Computed values

Within PBEsol, the band of the O-H stretch of hydrogen-bonded OH bonded to Si (one mode per cell) at the reacting site before the step O-MoCl4* + H2O → O-MoCl3(OH)* + HCl (earlier: MoCl5 binds at O-H and loses Cl as HCl) on α-cristobalite SiO2(101) with 4.9 single silanols per nm² (1.6 nm² cell) (remark: not checked against measurements) is found to have an absolute IR intensity A per cell (E-field perpendicular to the surface) of 170 km/mol.
Within B3LYP-D4/C-PCM, the wet-etch step in which HF in water breaks the W-O bond of the WO3 cluster model WO2(OH)-OWO2OH (6 further explicit waters, etchant at 1 mol/L, a path on which the metal first binds the new group) (remark: this method missed its lab check; the metal has fewer neighbors than in many solids, so may react far more easily than its film; the metal may hold too few waters; ωB97M-V's barriers on metals are below measured ones; forms with a further bridge, which can be much lower, were left out) is found to have a G(top) − G(bottom) at 25 °C for the two points that set the ωB97M-V barrier of 57.5 kJ mol⁻¹.
Within harmonic transition-state theory on RPBE//rev-vdW-DF2, the reaction Cu(hfac)(vtms)* → Cu(CF3C(O)CC(CF3)O)(vtms)* + H* on Al-terminated θ-CuAl2(001) precovered with 21.9 Cu per nm² (1.83 nm² cell, hfac: hexafluoroacetylacetonate, vtms: vinyltrimethylsilane, SiC5H12) (remark: the surface itself rearranges; the layer rearranges into a lower form than its reference; it may split as it lands; counts from the reactant's rearranged layer; the top may be too high, as its layer is in a higher form than the reactant's; the layer is metastable; may be too fast, as any rise to the separated fragments isn't counted; the reactant is unbound in this method, so this means little) is found to have a log10 k_f(200 °C) in s⁻¹ of -4.4, a log10 k_f(300 °C) in s⁻¹ of -1.4 and a log10 k_f(400 °C) in s⁻¹ of 0.7.
Within ωB97M-V//ωB97X-D3(BJ), the gas-phase reaction SiF2(NH2)2 + NH3 → SiF(NH2)3 + HF is found to have an enthalpy of reaction at 298 K of 90.0 kJ mol⁻¹, a reaction free energy ΔG at 100 °C and 1 bar of 91.8 kJ mol⁻¹, a reaction free energy ΔG at 200 °C and 1 bar of 92.0 kJ mol⁻¹, a reaction free energy ΔG at 300 °C and 1 bar of 92.0 kJ mol⁻¹ and a reaction free energy ΔG at 400 °C and 1 bar of 91.8 kJ mol⁻¹.
Within DD-RSH-CAM, W incorporated on the Mg sublattice in MgZnSe2 (space group #115) (an ordered alloy) is found to have a zero-phonon line energy E_ZPL for capture of an electron by the defect with charge +2 of 2.02 eV, a Franck-Condon shift d_FC for capture of an electron by a center of charge +2 of 0.47 eV, a mean phonon energy ħω for electron capture at q = +2 of 24 meV, a lower-bound estimate of the Huang–Rhys parameter S for electron trapping in charge state +2 of 19.6, a classical barrier for electron capture by multiphonon emission at a center of charge +2 of 1.30 eV and a free-to-bound emission peak (radiative electron capture, initial q = +2) of 1.56 eV.
An H atom (neighbours Zn at 1.63 Å (which has 3 O), Zn at 1.68 Å (4 O); nearest O at 2.56 and 2.79 Å) at an O vacancy holding one H (charge 0; as H on metal; the missing O was bonded to 2 In and 2 Zn; nearest metals Zn at 1.7 Å, Zn at 1.8 Å, Ga at 2.7 Å, In at 2.7 Å and Ga at 3.3 Å) in amorphous InGaZnO4 (cooled at 270 K/ps) was studied in LAK on r2SCAN geometries (remark: not checked against measurements; a learned potential made the glass; it may ionize in a larger cell; this form is never the stable one in HSE06), where its ¹H a_iso equals 8.1 MHz, its smallest-magnitude principal value of the ¹H hyperfine tensor equals 7.2 MHz, its A_mid(¹H) (hyperfine principal value of intermediate magnitude) equals 7.4 MHz and its largest-magnitude principal value of the ¹H hyperfine tensor equals 9.5 MHz.
initially clean Ge(100)-p(2×2) with buckled dimers after adsorption of 9.4 S atoms per nm² (1.28 nm² cell) was studied in RPBE//r2SCAN+rVV10 (remark: a rebuilt layer, which a real surface needn't reach; r2SCAN+rVV10 missed its lab check on level shifts), where its shift of the vacuum level from the unmodified surface, relative to the potential deep in the slab equals 1.30 eV.
Ge on La's site next to Zr on La's site in hexagonal La2O3 (space group P-3m1) (charge +2, atom: Zr with 6 O at 2.10 to 2.20 Å, part of the defect) was studied in r2SCAN ΔSCF (remark: such values missed their lab check, which had only other elements), where its ΔE_B(Zr 3d) relative to Zr_La (q = +1) equals 0.12 eV, its Zr 3d initial-state CLS vs. Zr_La (q = +1) equals 0.02 eV and its final-state component of the Zr 3d CLS (vs. Zr_La with q = +1) equals 0.10 eV.
Within PW6B95-D3(BJ)//ωB97X-D3(BJ), gaseous Rh(CH3S)Cl2 (remark: the singlet is spin-contaminated, so the true gap may be twice this) is found to have an E(singlet) − E(triplet) of 17.0 kJ mol⁻¹.
An H atom (neighbours In at 1.85 Å (which has 5 O), Zn at 1.87 Å (3 O); nearest O at 2.56 and 2.57 Å) at an O vacancy holding one H (charge -1; as H on metal; the missing O was bonded to 1 In and 2 Zn; nearest metals Zn at 1.6 Å, Zn at 1.8 Å, In at 1.8 Å, Zn at 2.8 Å and In at 2.9 Å) in a-InGaZnO (In:Ga:Zn = 1:1:4) was studied in r2SCAN (remark: such values missed their lab check, which had only other elements; a learned potential made the glass; metals trap two of the electrons, and in HSE06 such forms are almost never as stable as charge +1), where its ²H quadrupole coupling constant C_Q equals 0.036 MHz and its EFG asymmetry parameter η equals 0.65.
Within rev-vdW-DF2, an ordered monolayer of the amine C18H39N (R-NH2 → RNH2*, R = octadecyl) on unmodified ZrN (100) surface (3.82 molecules per nm², 2 per cell) (remark: this kind of calculation missed its lab check; such tilts were far too large) is found to have a mean θ_tilt (tail axis to surface normal) of 49 °.
GaAlAs2 (space group P-4m2) in which C replaces 3.12% of the Al atoms (3.4×10²⁰ cm⁻³) (ordered alloy, periodic array of neutral dopants, at the undoped r2SCAN lattice, no spin-orbit coupling) was studied in TASK on r2SCAN geometries (remark: not checked against measurements), where its Γ-valley energy relative to the conduction band minimum in the undoped host equals 0.161 eV, its change from undoped to doped in the band-edge-referenced energy of the conduction valley at k = 0 equals 0.094 eV, its energy of the conduction-band valley on the Γ→M line at 0.94 of its length relative to the CB minimum, undoped host equals 0.354 eV and its Δ(E_valley − E_CBM) on doping for the conduction valley at fraction 0.94 from Γ toward M equals 0.019 eV.
Within r2SCAN, interstitial I in RuAl (space group #221) (most stable site, I takes a site of Al and pushes that atom out, I next to 8 Ru and 5 Al, host Al displaced off the lattice sites) is found to have an energy quantum of the softest of the three localised iodine vibrations with the host held fixed of 21 meV, a ħω_2 of I in the frozen host (ω_1 ≤ ω_2 ≤ ω_3) of 24 meV and a highest I vibrational frequency ħω in the rigid-lattice approximation of 27 meV.
the aqueous cleavage of the Si-O bond of Si(OSiH3)3-OH (a cluster model of SiO2) by F⁻ (3 further explicit waters, etchant at 1 mol/L, associative path) was studied in r2SCAN-D4/SMD//B3LYP-D4 (remark: this method missed its lab check), where its relative free energy of the product complex (PC) at 25 °C, with the sum of the isolated reactants set to zero equals 77.7 kJ mol⁻¹.
An O atom (neighbours Ga at 1.83 Å (which has 4 O), Ga at 1.99 Å (5 O), Zn at 2.09 Å (4 O); 3.23 Å from the defect) at an O vacancy (charge 0; the missing O was bonded to 2 Ga and 1 Zn; nearest metals Zn at 1.3 Å, Ga at 1.5 Å, Ga at 2.9 Å, Ga at 3.2 Å and Ga at 3.3 Å) in a-InGaZnO (In:Ga:Zn = 1:4:1) was studied in r2SCAN (remark: such values missed their lab check; a learned potential made the glass), where its ¹⁷O C_Q equals 3.70 MHz and its EFG asymmetry parameter η equals 0.82.
Within PBE0-D3(BJ) on r2SCAN+rVV10 geometries, the reaction Si-H + H2 → Si-H + H2 of one molecule with one Si-H bond in a-SiCN:H with 21 at.% H (modeled as Si46N32C26H28) (at one 1.46 Å bond picked for a low product, with the attacked Si bonded to 1 H, 2 N and 1 C, and the leaving H to 1 Si) (remark: barely checked against measurements; the glass is a bond-switching model; other bonds change too; this glass's gap and easiest reactions may be those of defects; probably about 0.2 eV too low, to judge by coupled cluster on molecules) is found to have a transition-state energy relative to the gas-phase molecule and pristine glass of 2.23 eV and a reaction barrier measured from the molecule's most stable state beside the bond of 2.40 eV.